DFT results

The (100) surface of Sr2CoWO6 (space group I4/m) (5.5 Å film) was studied in r2SCAN+rVV10 (remark: not the ground state), where its specific surface energy equals 1.13 J m⁻².

Within PBEsol, V_Ga⁰ (site 4 of 6) in trigonal Ga₃PAs₂ (space group P3m1) (36-atom cell) is found to have a calculated maximum bandgap in the neighbourhood of the Fermi energy of 0.353 eV and a calculated energy separation between the highest filled and lowest empty states of 0.000 eV.

Within PBEsol, the (10-11) surface of Pd4Ag (space group R-3m) (7.1 Å film) is found to have a DOS near E_F (about ±0.2 eV) of 1.763 states/eV per atom.

Within SevenNet-0 (machine-learned potential), Cu_Sb (next to 3 Se and 3 Te) in rhombohedral Sb₂Se₂Te (space group R3m) (1 in 14) (remark: doubtful: it includes the strain energy of another functional's geometry) is found to have a substitutional energy of 0.77 eV.

Hf_Sb (6-fold site) in rhombohedral Sb₄Te₃ (space group R-3m) (1 in 16) was studied in r2SCAN (remark: doubtful), where its length of lattice vector c equals 43.78 Å.

Within HSE06, the orthorhombic TlPbBr₃ (110) surface (space group Cmcm) (12.4 Å film) is found to have a specific surface energy of 0.15 J m⁻².

Within HSE06, Ge substituting for Sb in TiCu2Sb (space group P4/mmm) (1 in 8) is found to have a DOS near E_F (about ±0.4 eV) of 0.344 states/eV per atom.

Within OFR2, Ti substituting for Cr (site 2 of 2) in Cr2AlC (space group R3m) (1 in 14) is found to have a DOS near E_F (about ±0.4 eV) of 0.817 states/eV per atom.

Within r2SCAN, a neutral Co-on-Hf antisite in HfRh2Co (space group P4/mmm) (32-atom cell) is found to have a mean radial shift ⟨Δr⟩ of the defect's first neighbours (negative if inward) of -0.071 Å and a maximum atomic displacement in the host lattice of 0.097 Å.

Within BLYP, orthorhombic Ru₂AgCu₃ (space group Amm2) is found to have a DOS near E_F (about ±0.2 eV) of 1.109 states/eV per atom.

S substituting for Te (site 5 of 5) in HfTi4Te10 (space group P-3m1) (1 in 30) was studied in rVV10, where its DOS near E_F (about ±0.4 eV) equals 0.548 states/eV per atom.

A neutral Rh vacancy (site 3 of 3) in Rh5PtAl6 (space group Cmmm) (36-atom cell, from the pure elements) was studied in LAK (remark: doubtful: it includes the strain energy of another functional's geometry), where its formation energy equals 1.75 eV.

V_Ni⁰ (site 1 of 4) in tetragonal FeNi₉Zn₂ (space group P4/mmm) (48-atom cell, from the pure elements) was studied in BEEF-vdW (remark: doubtful: it includes the strain energy of another functional's geometry), where its formation energy equals 1.48 eV.

La_Y (8-fold site) in tetragonal Y₃Pd₂Ga (space group P4/mmm) (1 in 12) was studied in GAM, where its DOS near E_F (about ±0.4 eV) equals 0.741 states/eV per atom.

V_O⁰ (site 3 of 8) in monoclinic Mg₅Zn₃O₈ (space group Pm) (32-atom cell, from the pure elements) was studied in PBEsol, where its formation energy equals 4.88 eV.

Within r2SCAN, V_Ta⁰ in trigonal HfZr₂TaN₄ (space group P3m1) (32-atom cell) is found to have a mean radial shift ⟨Δr⟩ of the defect's first neighbours (negative if inward) of 0.107 Å and a maximum atomic displacement in the host lattice of 0.116 Å.

As_S (site 3 of 3) in hexagonal La₃CuSnS₇ (space group P6₃) (1 in 28) was studied in r2SCAN, where its lattice constant a equals 10.35 Å, its length of lattice vector c equals 6.148 Å, its mean dopant–nearest-neighbour distance equals 2.316 Å and its volumetric strain based on volume per atom equals 0.534 %.

Within r2SCAN+D3(BJ)-ATM, the tetragonal Ti₂WB₂ (100) surface (space group P4/mbm) (6.0 Å film) is found to have a DOS near E_F (about ±0.2 eV) of 0.632 states/eV per atom.

W_Re in monoclinic LiBa₂ReN₄ (space group P2₁/m) (1 in 4) was studied in HSE06 (remark: doubtful: two programs disagree under PBEsol), where its substitutional energy equals 0.95 eV.

the triclinic BaSiTe₃ (100) surface (space group P-1) (22.6 Å film) was studied in MACE-MPA-0+D3(BJ) (machine-learned potential), where its specific surface energy equals 0.27 J m⁻².

C substituting for N (site 1 of 2) in Ti8N3O (space group C2/m) (1 in 9) was studied in r2SCAN, where its lattice constant a equals 9.559 Å, its b-axis lattice constant equals 5.991 Å, its length of lattice vector c equals 7.079 Å, its ⟨d_NN⟩ (dopant site, 6-fold coordination) equals 2.107 Å and its volumetric strain based on volume per atom equals 0.512 %.

Within r2SCAN, the orthorhombic GaTaO₄ (010) surface (space group Pna2₁) (13.9 Å film) is found to have a specific surface energy of 1.80 J m⁻².

Within HSE06, a nanosheet of Hf₂PtSe₄Te₂ (remark: doubtful) is found to have an E_vac − E_VBM of 5.19 eV.

rhombohedral MgCN₂ (space group R-3m) was studied in DD-r2SCANH, where its calculated maximum bandgap in the neighbourhood of the Fermi energy equals 6.720 eV and its calculated energy separation between the highest filled and lowest empty states equals 6.720 eV.